Simulation summary

Q: What does optB88-vdW//rev-vdW-DF2 give for NH2NH on Rh(211) in the presence of preadsorbed Cp (1.7 × 10¹⁴ cm⁻²) (1.78 nm² cell) (remark: the same calculation in rev-vdW-DF2 missed its lab check on clean surfaces; the search may have missed a lower arrangement of the layer; the clean surface was searched harder than the layer; the clean surface's cell may differ in width)?
A: The shift in adsorption energy vs. the clean surface (positive if weaker) is 0.19 eV.

Task: estimate the r²SCAN+rVV10//rev-vdW-DF2 result for CH3CHI on Ru(0001) in the presence of preadsorbed Cp (1.9 × 10¹⁴ cm⁻²) (1.59 nm² cell) (remark: the same calculation in rev-vdW-DF2 missed its lab check on clean surfaces; an adsorbed state may be short-lived; the clean surface's cell may differ in width).
Answer: shift in adsorption energy vs. the clean surface (positive if weaker) 0.16 eV

Q: What does optB88-vdW//rev-vdW-DF2 give for Mo(CO)6 on NH-precovered Mo(321) (10.8 NH/nm²) (1.67 nm² cell) (remark: the same calculation in rev-vdW-DF2 missed its lab check on clean surfaces; an adsorbed state may be short-lived; it binds differently on the clean surface)?
A: The shift in adsorption energy vs. the clean surface (positive if weaker) is 4.33 eV.

Q: What does RPBE//rev-vdW-DF2 give for SiH4 on Si-terminated CoSi2(111) with 1.3 iPr-amd nm⁻² preadsorbed (1.49 nm² cell, iPr-amd: N,N'-diisopropylacetamidinate) (remark: the same calculation in rev-vdW-DF2 missed its lab check on clean surfaces; the clean surface's cell may differ in width)?
A: The shift in adsorption energy vs. the clean surface (positive if weaker) is 0.09 eV.

Task: estimate the r²SCAN+rVV10//rev-vdW-DF2 result for CH2C(CH2)NC adsorbed on Ni-terminated δ-Ni2Si(100) (axes b < a < c) precovered with 8.6 SiCl per nm² (1.05 nm² cell) (remark: the same calculation in rev-vdW-DF2 missed its lab check on clean surfaces; the layer has a lower arrangement that the search missed; it binds differently on the clean surface).
Answer: shift in adsorption energy vs. the clean surface (positive if weaker) 3.58 eV

Task: estimate the RPBE//rev-vdW-DF2 result for CH2CCH2 on CH3C-precovered Ir(111) (6.2 CH3C/nm²) (1.61 nm² cell) (remark: the same calculation in rev-vdW-DF2 missed its lab check on clean surfaces; the clean surface's cell may differ in width).
Answer: shift in adsorption energy vs. the clean surface (positive if weaker) 1.40 eV

Q: What does r²SCAN+rVV10//rev-vdW-DF2 give for Ni(tmeda)Cl2 adsorbed on Ni/Si-terminated NiSi(111) precovered with 2.6 N(CH3)2 per nm² (1.54 nm² cell, tmeda: tetramethylethylenediamine) (remark: the same calculation in rev-vdW-DF2 missed its lab check on clean surfaces; an adsorbed state may be short-lived; it may split as it lands; may be bound too weakly, as this method favours another spin; it binds differently on the clean surface)?
A: The shift in adsorption energy vs. the clean surface (positive if weaker) is 1.78 eV.

Q: What does optB88-vdW//rev-vdW-DF2 give for PtCl2(CO)2 adsorbed on Si-terminated PtSi(011) (axes b < a < c) precovered with 3.8 N(CH3)2 per nm² (1.58 nm² cell) (remark: the same calculation in rev-vdW-DF2 missed its lab check on clean surfaces; an adsorbed state may be short-lived; it may split as it lands; a pose with a barely broken bond is lower; it binds differently on the clean surface)?
A: The shift in adsorption energy vs. the clean surface (positive if weaker) is 0.76 eV.

Q: What does optB88-vdW//rev-vdW-DF2 give for SiH2Cl2 adsorbed on Ru/Si-terminated CsCl-type RuSi(110) precovered with 16.5 Ru per nm² (0.97 nm² cell) (remark: the same calculation in rev-vdW-DF2 missed its lab check on clean surfaces; the program warned about an electronic state; an adsorbed state may be short-lived; it may split as it lands; it binds differently on the clean surface)?
A: The shift in adsorption energy vs. the clean surface (positive if weaker) is 0.74 eV.

Q: What does r²SCAN+rVV10//rev-vdW-DF2 give for MoCl4/Si-terminated Mo3Si(110) with an Cl precoverage of 7.4 nm⁻² (1.35 nm² cell) (remark: the same calculation in rev-vdW-DF2 missed its lab check on clean surfaces; the layer rearranges into a higher form than its reference, and a lower one may exist; it may split as it lands)?
A: The shift in adsorption energy vs. the clean surface (positive if weaker) is 2.62 eV.

Q: What does rev-vdW-DF2 give for AlH(CH3) on Al/Ir-terminated IrAl(110) with 7.8 preadsorbed Cl atoms/nm² (1.02 nm² cell) (remark: this method missed its lab check on clean surfaces; the layer rearranges into a higher form than its reference, and a lower one may exist; a bond is so stretched that an adsorbate may be little more than its pieces)?
A: The shift in adsorption energy vs. the clean surface (positive if weaker) is 0.28 eV.

Task: estimate the RPBE//rev-vdW-DF2 result for atomic H adsorbed on Co/Si-terminated CoSi(100) precovered with 0.6 iPr-dad per nm² (1.56 nm² cell, iPr-dad: 1,4-diisopropyl-1,4-diazabutadiene) (remark: the same calculation in rev-vdW-DF2 missed its lab check on clean surfaces; the clean surface's cell may differ in width).
Answer: shift in adsorption energy vs. the clean surface (positive if weaker) -0.02 eV

Task: estimate the r²SCAN+rVV10//rev-vdW-DF2 result for the Al(CH3)3 adsorbate on the Al termination of Al3Ti(110) with an existing CH3 adlayer (8.6 CH3 nm⁻²) (1.4 nm² cell) (remark: the same calculation in rev-vdW-DF2 missed its lab check on clean surfaces; the surface itself rearranges; the layer rearranges into a lower form than its reference; an adsorbed state may be short-lived; it may split as it lands; the layer has a lower arrangement that the search missed; the layer is metastable; it binds differently on the clean surface).
Answer: shift in adsorption energy vs. the clean surface (positive if weaker) 0.62 eV

Q: What does optB88-vdW//rev-vdW-DF2 give for WO2Cl2(ads) on Si-terminated t-WSi2(112) (H precoverage = 7.2 nm⁻²) (1.24 nm² cell) (remark: the same calculation in rev-vdW-DF2 missed its lab check on clean surfaces; the layer rearranges into a higher form than its reference, and a lower one may exist; it may split as it lands)?
A: The shift in adsorption energy vs. the clean surface (positive if weaker) is 0.35 eV.

Q: What does optB88-vdW//rev-vdW-DF2 give for SiH2I2 adsorbed on the CH3-precovered, Si-terminated C54-TiSi2(111) surface (10.3 CH3/nm²) (1.36 nm² cell) (remark: the same calculation in rev-vdW-DF2 missed its lab check on clean surfaces; the surface itself rearranges; the layer rearranges into a lower form than its reference; a pose with a barely broken bond is lower; an adsorbed state may be short-lived; it may split as it lands; the layer has a lower arrangement that the search missed; may include a further rebuilding of the surface; it binds differently on the clean surface)?
A: The shift in adsorption energy vs. the clean surface (positive if weaker) is -0.03 eV.

Task: estimate the rev-vdW-DF2 result for Al(C2H5)3 on Al/Rh-terminated RhAl(110) with 9.9 preadsorbed F atoms/nm² (1.01 nm² cell) (remark: this method missed its lab check on clean surfaces; the surface itself rearranges; the layer rearranges into a lower form than its reference; it may split as it lands; the layer has a lower arrangement that the search missed; the search may have missed a lower arrangement of the layer; may include a further rebuilding of the surface; it binds differently on the clean surface).
Answer: shift in adsorption energy vs. the clean surface (positive if weaker) -0.51 eV